HSE run on 4H-CSi, pair made of magnesium replacing silicon and scandium replacing silicon, 4H polytype, charge -1, spin 1, on the hexagonal site of Si and the quasi-cubic site of Si, about C1 symmetry, nucleus: Si with 4 C at 1.81 to 1.89 Å, 1.81 Å from the atom with the most spin (remark: the ground state is unsure; the isotropic part lacks core polarization) finished: A_iso(²⁹Si) = 13.8 MHz, ²⁹Si dipolar hyperfine coupling T (A∥ = a_iso + 2T) = 0.27 MHz